compound; symmetry; theory; calculated band gap [eV]
PbCeAg₂Br₈; P-1; HSE06 hybrid DFT; 1.4
Li3Ag3CuF8; C2/m; r2SCAN+U; 2.2
C₂₂H₄₂Si₂; P-1; HSE06 hybrid DFT; 4.6
Eu2Br5; P21/m; HSE06 hybrid DFT; 0.0
Ba₄Ag₂Ga; R-3m; r2SCAN meta-GGA; 0.0
Rb₂WBr₂Cl₄; I4/mmm; HSE06 hybrid DFT; 1.4
C₁₃H₁₁N₇O₃; P2/c; HSE06 hybrid DFT; 3.2
Pb₂EuSbO₆; R-3; HSE06 hybrid DFT; 2.5
Y3CoSn3; C2/m; HSE06 hybrid DFT; 0.0
FrCuFeF6; P1; r2SCAN+U; 1.1
orthorhombic Ba2SiO4; Pnma; GW (G₀W₀@r2SCAN); 7.5
BTe₃O₃F₁₅; P6₃/m; r2SCAN+rVV10; 5.0
Ba₃Ag₂Te₄; C2/m; HSE06 hybrid DFT; 2.0
GaRuF₆; R-3; HSE06 hybrid DFT; 2.8
Rb3LiNp2S6; C2/m; HSE06 hybrid DFT; 2.5
C₈H₁₂O₃; P-1; r2SCAN+rVV10; 5.5